Calculated properties

| Crystal | Symmetry | Method | Remark | Result |
|---|---|---|---|---|
| SrMg2Ga2N4 | Cm | r²SCAN | signs depend on the cell's orientation | Pockels coefficient r51 0.55 pm/V; Pockels coefficient r23 -0.54 pm/V; Pockels coefficient r13 0.46 pm/V; Pockels coefficient r42 -0.32 pm/V |
| Mg2SnGeN4 | Pmn21 | r²SCAN | signs depend on the cell's orientation | Pockels coefficient r33 -1.67 pm/V; Pockels coefficient r23 0.80 pm/V; Pockels coefficient r13 0.72 pm/V; Pockels coefficient r51 0.52 pm/V; Pockels coefficient r42 0.35 pm/V |
| Sc3BO6 | Cmc2_1 | r²SCAN | signs depend on the cell's orientation | Pockels coefficient r23 -2.12 pm/V; Pockels coefficient r13 -1.23 pm/V; Pockels coefficient r42 -0.86 pm/V; Pockels coefficient r51 -0.83 pm/V; Pockels coefficient r33 0.52 pm/V |
| barium hexafluorophosphate (Ba(PF6)2) | P1 | r2SCAN and r2SCAN+rVV10 | signs depend on the cell's orientation | Pockels coefficient r13 -0.03 pm/V; Pockels coefficient r33 0.02 pm/V; Pockels coefficient r51 -0.01 pm/V; Pockels coefficient r43 0.00 pm/V; Pockels coefficient r42 0.00 pm/V; Pockels coefficient r53 0.00 pm/V |
| cadmium telluride (CdTe) | P6_422 | r2SCAN and r2SCAN+rVV10 | signs depend on the cell's orientation | Pockels coefficient r41 1.46 pm/V |
| gallium(III) telluride (Ga2Te3) | Cc | r2SCAN and r2SCAN+rVV10 | signs depend on the cell's orientation | Pockels coefficient r13 2.94 pm/V; Pockels coefficient r51 2.83 pm/V; Pockels coefficient r31 0.47 pm/V; Pockels coefficient r53 -0.07 pm/V |
| BiTeO4 | C2 | r²SCAN | signs depend on the cell's orientation | Pockels coefficient r61 -8.99 pm/V; Pockels coefficient r22 -5.46 pm/V; Pockels coefficient r32 -3.42 pm/V; Pockels coefficient r12 -2.79 pm/V; Pockels coefficient r41 2.65 pm/V; Pockels coefficient r43 -1.79 pm/V |
| KCd(NO2)3 | R3 | r²SCAN | signs depend on the cell's orientation | Pockels coefficient r33 2.58 pm/V; Pockels coefficient r13 2.33 pm/V; Pockels coefficient r51 1.40 pm/V; Pockels coefficient r41 -1.37 pm/V; Pockels coefficient r22 -0.62 pm/V; Pockels coefficient r11 -0.30 pm/V |
| HZO (HfZrO4) | P-4m2 | r²SCAN | signs depend on the cell's orientation | Pockels coefficient r51 -0.81 pm/V; Pockels coefficient r13 -0.63 pm/V |
| CaAl2SiO6 | Cc | r²SCAN | signs depend on the cell's orientation | Pockels coefficient r11 -1.44 pm/V; Pockels coefficient r13 -0.48 pm/V; Pockels coefficient r51 -0.34 pm/V; Pockels coefficient r62 0.31 pm/V; Pockels coefficient r23 0.23 pm/V; Pockels coefficient r31 -0.21 pm/V |
| MgZnTe2 | Pmn2_1 | r2SCAN and r2SCAN+rVV10 | signs depend on the cell's orientation | Pockels coefficient r33 2.83 pm/V; Pockels coefficient r13 -1.62 pm/V; Pockels coefficient r51 -1.53 pm/V; Pockels coefficient r23 -1.29 pm/V; Pockels coefficient r42 -1.21 pm/V |
| CaAl4O7 | Pmn21 | r²SCAN | signs depend on the cell's orientation | Pockels coefficient r33 4.51 pm/V; Pockels coefficient r51 1.20 pm/V; Pockels coefficient r23 0.80 pm/V; Pockels coefficient r13 0.59 pm/V; Pockels coefficient r42 -0.12 pm/V |
| CsSi(P2O7)F | P2_1 | r²SCAN | signs depend on the cell's orientation | Pockels coefficient r41 0.07 pm/V; Pockels coefficient r52 0.05 pm/V |
| SrAg2GeSeS3 | P1 | r²SCAN | signs depend on the cell's orientation | Pockels coefficient r32 1.64 pm/V; Pockels coefficient r31 1.32 pm/V; Pockels coefficient r51 -0.67 pm/V; Pockels coefficient r52 0.62 pm/V; Pockels coefficient r42 0.61 pm/V; Pockels coefficient r41 -0.47 pm/V |
| InPS4 | I-4 | r²SCAN | signs depend on the cell's orientation | Pockels coefficient r41 4.25 pm/V; Pockels coefficient r13 4.21 pm/V; Pockels coefficient r63 4.17 pm/V; Pockels coefficient r51 3.56 pm/V |
| Cs2LiAsO4 | Cmc2_1 | r²SCAN | signs depend on the cell's orientation | Pockels coefficient r33 2.47 pm/V; Pockels coefficient r13 -2.41 pm/V; Pockels coefficient r51 -2.28 pm/V; Pockels coefficient r42 0.58 pm/V; Pockels coefficient r23 0.32 pm/V |